Within PBEsol ΔSCF on r2SCAN+rVV10 geometries, an N atom (bonded to 2 C and Si, and to Co of the surface; one of 2 alike) of intact adsorbed SiMe2(NMe2)2 on bare Co(0001) slab (coverage 1.19 per nm²) (remark: its lab check passed, but had no case like this; the hole is probably overscreened in this small cell) is found to have a N 1s core-level binding energy (CLBE, Fermi-level reference, aligned to one measured peak) of 399.58 eV.
Within PBEsol ΔSCF on r2SCAN+rVV10 geometries, an N atom (in C8H23N4Ti; bonded to 2 C and Ti) of reacted Ti(NMe2)4 (split into C8H23N4Ti (on W) and H (on W)) on bare W(110) slab (coverage 0.88 per nm²) (remark: its lab check passed, but had no case like this; other products may be lower; the hole is probably overscreened in this small cell; a charge-transfer final state, so the main line may lie higher) is found to have a N 1s core-level binding energy (CLBE, Fermi-level reference, aligned to one measured peak) of 398.36 eV.
An N atom (bonded to 2 H, and to 2 Ru of the surface) of intact adsorbed NH2 on H/Ru(0001) (1 ML, fcc hollow) (coverage 0.99 per nm²) was studied in PBEsol ΔSCF on r2SCAN+rVV10 geometries (remark: at best metastable, as a reacted form is lower; a bond of the surface opens), where its N 1s core-level binding energy (CLBE, Fermi-level reference, aligned to one measured peak) equals 398.29 eV.
An N atom (in C9H17HfN2O3; bonded to 2 C and Hf, and to Hf of the surface; one of 2 alike) of the adsorbed product of the step O-Hf(C5H5)(NMe2)2* + O3 → O-Hf(C5H5)(NMe2)(NMeCH2-OOOH)* (earlier: HfCp(NMe2)3 binds at O-H and loses NMe2 as HNMe2) on hydroxylated monoclinic HfO2(-111), with 2.3 terminal OH and 2.3 bridging OH per nm² (coverage 0.76 per nm²) was studied in PBEsol ΔSCF on r2SCAN+rVV10 geometries (remark: its lab check passed, but had no case like this; the product may have lower forms), where its N 1s binding energy (referenced to the vacuum level of the adsorbate-free surface, calibrated to one measured line) equals 403.33 eV.
Within PBEsol ΔSCF on r2SCAN+rVV10 geometries, an N atom (bonded to 2 C and Si; one of 3 alike) of gaseous tris(dimethylamino)(methyl)silane (SiMe(NMe2)3) (isolated molecule) is found to have a N 1s binding energy (referenced to the vacuum level, calibrated to one measured line) of 403.77 eV and a N 1s core-level shift with respect to N bound to 3 H atoms in gaseous NH3 of -1.75 eV.
A surface N atom (bonded to 3 H and Si; donating an H bond to Cl, donating an H bond to N; level with the adsorbate-free surface's top heavy atom) beside reacted HCl (split into Cl (with no bond to the surface) and H (on N)) on β-Si3N4(0001) with 6.0 NH2 and 6.0 NH per nm² (coverage 0.67 per nm²) was studied in r2SCAN ΔSCF on r2SCAN+rVV10 geometries (remark: its lab check passed, but had no case like this; other products may be lower), where its N 1s binding energy (referenced to the vacuum level of the adsorbate-free surface, calibrated to one measured line) equals 404.67 eV, its N 1s binding energy shift relative to the substrate peak equals 4.25 eV, its initial-state contribution to the substrate-referenced nitrogen 1s binding-energy shift equals 3.20 eV and its core-hole screening contribution to the N 1s BE shift relative to the substrate signal equals 1.05 eV.
Within HSE06 ΔSCF on r2SCAN+rVV10 geometries, an N atom (in a molecule with no bond to the surface; bonded to 2 C and Hf; one of 3 alike) of intact adsorbed HfCp(NMe2)3 on amorphous SiO2 with 4.1 OH per nm² (coverage 0.69 per nm²) (remark: its lab check passed, but had no case like this; one small patch, and a learned potential made the glass; the surface is metastable, as it has a lower form; at best metastable, as a reacted form is lower) is found to have a N 1s binding energy (referenced to the vacuum level of the adsorbate-free surface, calibrated to one measured line) of 403.49 eV.
Within PBEsol ΔSCF on r2SCAN+rVV10 geometries, a surface N atom (bonded to 4 Ta, and to C of the adsorbate; 0.5 Å above the adsorbate-free surface's top heavy atom) beside reacted hexafluorobutadiene (split into C4F2 (on N and Ta) and 4 × F (on Ta)) on uncovered, distorted (100) face of TaN in its cubic phase (coverage 0.65 per nm²) (remark: its lab check passed, but had no case like this; the thin slab distorts; the surface is metastable, as it has a lower form; the slab is probably too thin, so it may be 0.4 eV off; other products may be lower) is found to have a N 1s core-level binding energy (CLBE, Fermi-level reference, aligned to one measured peak) of 398.60 eV and a N 1s binding energy shift relative to the substrate peak of -0.04 eV.